Computed values

At the PBEsol level, a (0001)-oriented 9R Li surface (space group R-3m, #166) (5.0 Å thick film) shows a work function φ of 3.45 eV. Measurements on Li (bcc, Im-3m) find a work function of 2.9 eV (polycrystal, field emission).

According to PBEsol, a (101)-oriented tetragonal Cu$_4$AuSc$_5$ surface (space group P4/mmm, #123) (12.7 Å thick film) has a work function φ of 3.69 eV.